C7H12ClCuN5O6 in P-1 / hybrid DFT (HSE06) / maximum absolute local magnetic moment on Cu (atomic-sphere integration): 0.71 μB
tetragonal Cu2ZnNiTe4 in I-42m, no. 121 / hybrid DFT (HSE06) / maximum absolute local magnetic moment on Ni (atomic-sphere integration): 1.16 μB